Computed values

HgCd₂BeO₄ (Pmn2₁, orthorhombic), neutral point defect Va_{Cd}; r²SCAN; change of the net moment by a vacancy 0.00 μB